Computed values

[HSE06 hybrid DFT] hexagonal zirconium monoxide (10-11) (No. 189), 10.4 Å thick film: vacuum work function = 3.10 eV